Computed values

Ag2SiTeO6 (space group R3), Bi substituting for Si, 1 in 4 by LDA (remark: doubtful) => total spin magnetic moment of the cell 0.919 μB
Ga2Cu, (110) film, about 10 Å thick, with Co for the outermost Ga by GGA-PBEsol => E_vac − EF 4.6 eV
Al2GaN3 (space group P6_3mc), neutral vacant N site (next to 1 Al and 3 Ga), 48-atom cell by AM05 (remark: doubtful) => total spin magnetic moment of the cell 0.118 μB, maximum atom-resolved spin moment 0.024 μB
zinc-blende InSb (space group F-43m) by CHGNet 0.3.0 (machine-learned potential) => maximum zone-centre vibrational frequency of the computational cell 104.7 cm-1